{"compound": "Ag5TlIn7", "space_group": "Imm2", "system": "(010) surface", "method": "r2SCAN meta-GGA", "surface energy per unit area [J/m²]": 0.51}
{"compound": "Ga₃V(NO₂)₄(NO₃)₁₆", "space_group": "C2", "system": "(010) slab", "method": "r²SCAN+rVV10", "remark": "perhaps lowered by a distortion", "surface energy per unit area [J/m²]": 0.20}
{"compound": "ordered Ba₀.₈Sr₀.₂ZrO₃", "space_group": "R3̄m", "system": "(123̄5) slab", "method": "r2SCAN meta-GGA", "surface energy per unit area [J/m²]": 1.45}
{"compound": "Sr₃Mg₂O₅", "space_group": "Immm", "system": "(107) slab", "method": "r2SCAN meta-GGA", "surface energy per unit area [J/m²]": 0.80}
{"compound": "C₆O₁₀N₁₀F₂", "space_group": "P2₁/c", "system": "(101̄) slab", "method": "r²SCAN+rVV10", "surface energy per unit area [J/m²]": 0.13}
{"compound": "Bi₃Sb", "space_group": "R3m", "system": "(0001) slab", "method": "rev-vdW-DF2", "surface energy per unit area [J/m²]": 0.31}
{"compound": "NiPdP", "space_group": "P6̄2m", "system": "(202̄1) slab, nonmagnetic calculation", "method": "r2SCAN meta-GGA", "surface energy per unit area [J/m²]": 1.02}
{"compound": "TlSb₁₅Br₄₈", "space_group": "Cm", "system": "(221̄) slab", "method": "r²SCAN+rVV10", "surface energy per unit area [J/m²]": 0.16}
{"compound": "CaZn₁₀Al₂", "space_group": "Fmmm", "system": "(111) slab", "method": "r2SCAN meta-GGA", "surface energy per unit area [J/m²]": 0.85}
{"compound": "Na₃VO₄", "space_group": "Pmn2₁", "system": "(110) slab", "method": "r2SCAN meta-GGA", "surface energy per unit area [J/m²]": 0.41}
{"compound": "La₉Al₅Se₂₁", "space_group": "R3", "system": "(0001) slab", "method": "r2SCAN meta-GGA", "surface energy per unit area [J/m²]": 0.61}
{"compound": "NbPd₂Pt", "space_group": "Pmmn", "system": "(021) slab", "method": "r2SCAN meta-GGA", "surface energy per unit area [J/m²]": 1.98}
{"compound": "SnC₆P₂H₁₈Cl₄", "space_group": "P2₁/c", "system": "(010) slab", "method": "r²SCAN+rVV10", "surface energy per unit area [J/m²]": 0.16}
{"compound": "Zr₂Zn₃Ga", "space_group": "Fmmm", "system": "(101) slab", "method": "r2SCAN meta-GGA", "surface energy per unit area [J/m²]": 1.75}
{"compound": "Hf₃CN₂", "space_group": "Immm", "system": "(310) slab", "method": "r2SCAN meta-GGA", "surface energy per unit area [J/m²]": 3.08}
{"compound": "Fe₂Pt₅", "space_group": "C2/c", "system": "(312̄) slab", "method": "r2SCAN meta-GGA", "surface energy per unit area [J/m²]": 1.78}
{"compound": "Zr₂PtAl₃", "space_group": "P6₃/mmc", "system": "(101̄0) slab", "method": "r2SCAN meta-GGA", "surface energy per unit area [J/m²]": 1.71}
{"compound": "MnFeB", "space_group": "Fmmm", "system": "(113) surface", "method": "r2SCAN meta-GGA", "surface energy per unit area [J/m²]": 2.45}
{"compound": "La₃Cu₂Si₃", "space_group": "Cmcm", "system": "(010) slab", "method": "r2SCAN meta-GGA", "surface energy per unit area [J/m²]": 0.81}
{"compound": "La₃BiCu₂O₈", "space_group": "P4mm", "system": "(001) slab", "method": "r2SCAN meta-GGA", "surface energy per unit area [J/m²]": 0.60}
{"compound": "Ba₅YO₆", "space_group": "C2/m", "system": "(101̄) slab", "method": "r2SCAN meta-GGA", "surface energy per unit area [J/m²]": 0.41}
{"compound": "Sc₃BO₆", "space_group": "Pnma", "system": "(100) slab", "method": "r²SCAN+rVV10", "surface energy per unit area [J/m²]": 1.71}
{"compound": "InRuO₄", "space_group": "P2₁/c", "system": "(201̄) slab", "method": "r2SCAN meta-GGA", "surface energy per unit area [J/m²]": 1.30}
{"compound": "KGaGe", "space_group": "P6₃/mmc", "system": "(0001) slab", "method": "r2SCAN meta-GGA", "surface energy per unit area [J/m²]": 0.47}
{"compound": "Cd3ZnS4", "space_group": "P-43m", "system": "(331) surface", "method": "r2SCAN meta-GGA", "surface energy per unit area [J/m²]": 0.62}
{"compound": "Ti₆In₂N", "space_group": "P4/mmm", "system": "(100) slab", "method": "r2SCAN meta-GGA", "surface energy per unit area [J/m²]": 1.74}
{"compound": "KTa₂Te₄", "space_group": "C2/m", "system": "(201̄) slab", "method": "r2SCAN meta-GGA", "surface energy per unit area [J/m²]": 0.26}
{"compound": "Ta₂WRe", "space_group": "Fm3̄m", "system": "(331) slab", "method": "r2SCAN meta-GGA", "surface energy per unit area [J/m²]": 3.60}
{"compound": "Ti3Al2O", "space_group": "P4132", "system": "(211) surface", "method": "r2SCAN meta-GGA", "surface energy per unit area [J/m²]": 2.05}
{"compound": "BaTl₈", "space_group": "I4/mmm", "system": "(110) slab", "method": "r²SCAN+rVV10", "remark": "perhaps lowered by a distortion", "surface energy per unit area [J/m²]": 0.54}
{"compound": "Zr₂Ga₃", "space_group": "Fdd2", "system": "(151) slab", "method": "r2SCAN meta-GGA", "surface energy per unit area [J/m²]": 1.66}
{"compound": "Cu16Cd7MnSi8S32", "space_group": "Cm", "system": "(010) surface", "method": "r2SCAN meta-GGA", "surface energy per unit area [J/m²]": 0.63}